Computed values

formula & case & functional & remark & core-level W 4f7/2 binding energy (from the Fermi level, calibrated to one measured line) [eV] & core-level W 4f7/2 binding-energy shift (relative to the substrate's own line) [eV] & initial-state part of the W 4f7/2 shift (relative to the substrate's own line) [eV] & final-state (screening) part of the W 4f7/2 shift (relative to the substrate's own line) [eV] \\
\hline
pristine W(110) & surface W atom (bonded to 10 W, and to C and Co of the adsorbate; level with the adsorbate-free surface's top heavy atom) beside the adsorbed product of the step CCTBA → CO* + C11H10Co2O5* (CCTBA dissociates at its Co-C bond), coverage 0.88 per nm² & r²SCAN ΔSCF on r²SCAN+rVV10 geometries & its lab check passed, but had no case like this; the product may have lower forms & 31.18 & -0.21 & -0.20 & -0.01 \\